compound & symmetry & system & theory & result \\
\hline
PtS$_{4}$V & No. 10 & at 6 GPa & DFT (PBEsol) & density of states within about 0.2 eV of the Fermi level 0.433 states/eV per atom; spin polarisation near the Fermi level 68.64 %; largest spin moment on one atom 1.059 μB \\
As$_{3}$CoHf$_{3}$Ru$_{2}$ & No. 38 & +0.75% biaxial strain in the (001) plane & WC & density of states within about 0.2 eV of the Fermi level 0.502 states/eV per atom \\
BN$_{2}$Sc & No. 59 & - & rev-vdW-DF2 & density of states within about 0.2 eV of the Fermi level 0.162 states/eV per atom \\
Ir3Ga & P63/mmc & - & DFT (LDA) & density of states within about 0.2 eV of the Fermi level 1.023 states/eV per atom \\